Simulation summary

Calculations on monoclinic GaScAl₂B₂N₆ (Cm, No. 8) with vdW-DF-cx (remark: doubtful) yield a harmonic mean of the directional hole effective masses of 1.422 m₀.

With DFT-PBEsol, we obtain for L12 AlCo₃ (remark: doubtful) a formation enthalpy of -0.2 eV per atom.

Calculations on Rb_Ba (site 2 of 2) in tetragonal Ba₃Hf₂SnO₉ (barium hafnium tin oxide) (P4/mmm, No. 123) (1 in 6) with PW91 yield a calculated largest energy gap near the Fermi level of 2.600 eV and a calculated occupied-unoccupied gap of 0.000 eV.

Calculations on an isolated sheet of rhombohedral BiInSe₂Te (R3m, No. 160) (2 layers) with DFT-PBEsol (remark: doubtful) yield an electron affinity of 4.9 eV.

With DFT-PBE, we obtain for tetragonal HfZr₂CN₂ (I4mm, No. 107) a lowest optical phonon frequency at Γ (imaginary shown as negative) of 143.5 1/cm.

With revPBE, we obtain for the layered LiMoO₂ (112̄0) surface (R3̄m, No. 166) (5.5 Å film) an IP of 3.1 eV.

Calculations on Sb substituting for Ge (site 3 of 8) in SiGe (P3m1) (12.5% Sb) with GFN1-xTB (tight binding) yield a calculated occupied-unoccupied gap of 0.000 eV.

With DFT-PBEsol, we obtain for monoclinic In₂Ga₃As₂N₃ (C2, No. 5) a volume of 17 Å³/atom.

Calculations on monoclinic CoNiSi₄ (cobalt nickel silicide) (C2/m, No. 12) with DFT-PBE yield an electronic DOS in a window of about ±0.4 eV centered on the Fermi energy of 0.183 states/eV per atom.

With EAM (force field), we obtain for the orthorhombic Ti-Cu-Al compound Ti₂CuAl (110) surface (Pmmm, No. 47) (4.6 Å film) an E_surf of 1.2 J m⁻².

With DFT-PBEsol, we obtain for a slab model of the (101̄0) surface of nickel(II) telluride (about 14 Å thick, with Se for the outermost Te) an electronic DOS in a window of about ±0.2 eV centered on the Fermi energy of 0.628 states/eV per atom.

Calculations on In substituting for Si (site 2 of 3) in Ge11Si3 (Cm) (1 in 9) with DFT-PBE yield a lattice constant a of 7.012 Å, a unit-cell parameter b of 4.044 Å, a lattice parameter c of 23.20 Å, a mean distance between the dopant and its 4 nearest neighbours of 2.605 Å and a ΔV/V (per-atom volumes) of 1.400 %.

Calculations on an isolated sheet of rhombohedral MoSeTe (R3m, No. 160) (3 layers) with PBE+D3(BJ) (remark: doubtful) yield an electron affinity of 3.4 eV.

Calculations on a neutral Bi vacancy (next to 1 Se and 5 Te) in BiSbSeTe2 (P1) (30-atom cell, from the pure elements) with PBE+D3(BJ) yield a formation enthalpy of 1.8 eV.

Calculations on the orthorhombic Ag₂PAs₂Br (100) surface (Pmn2₁, No. 31) (7.4 Å film) with DFT-PBE (remark: doubtful: the cells may differ in a second way, such as a distortion that only some of them made, so their differences needn't come from the stated change) yield an E_surf of -0.1 J m⁻².

With RPBE, we obtain for a (010) film of CoB (about 11 Å thick) an electronic DOS in a window of about ±0.2 eV centered on the Fermi energy of 0.529 states/eV per atom.